Computed values

[r2SCAN] M'-lutetium tantalate (P2/c): hole mass (harmonic mean over directions) = 2.033 m_e
[GLLB-SC] GeSi₅C₆ (Cm): hole mass (harmonic mean over directions) = 0.554 m_e